Calculated properties

We ran r²SCAN+rVV10 on tetragonal Tl5S2Br (I4/mcm) and found that its average partial charge on thallium by Bader partitioning is 0.53 e, its average partial charge on sulfur by Bader partitioning is -0.99 e and its average partial charge on bromine by Bader partitioning is -0.67 e.

We ran r2SCAN on monoclinic Y4Pd2Ga5 (P2/m) and found that its average partial charge on yttrium by Bader partitioning is 1.62 e, its average partial charge on palladium by Bader partitioning is -1.32 e and its average partial charge on gallium by Bader partitioning is -0.77 e.

When BaSr2Ca9 (P4/mmm) is calculated with r2SCAN, the average partial charge on barium by Bader partitioning is 0.62 e, the average partial charge on strontium by Bader partitioning is 0.88 e and the average partial charge on calcium by Bader partitioning is -0.26 e.

We ran r2SCAN on monoclinic AgZnGaS3 (Cm) and found that its average partial charge on silver by Bader partitioning is 0.43 e, its average partial charge on zinc by Bader partitioning is 0.97 e, its average partial charge on gallium by Bader partitioning is 1.33 e and its average partial charge on sulfur by Bader partitioning is -0.91 e.